Computed values

formula & system & functional & remark & forward energy barrier [eV] \\
\hline
unsaturated bond on a Ge atom bonded to three O atoms, close to the interface of GeO$_{2}$ on Ge(001) & 3.7 Å into the amorphous GeO2 from interface 2, total charge 0, reaction: Ge-H + NH3 → Ge-NH2 + H2 & HISS & one path at one site in one model; the bonds that change differ from those named; not checked against measurements & 1.33 \\